{"compound": "AlB2-type ScB2", "space_group": "P6/mmm", "system": "(0001) surface", "method": "r²SCAN", "surface formation energy [J m⁻²]": 3.44}